Computed values

Formula, Symmetry, Theory, Density [g/cm³], Energy above competing phases [meV/atom]
AgTiF6, P-1, r²SCAN+U, 4.03, -7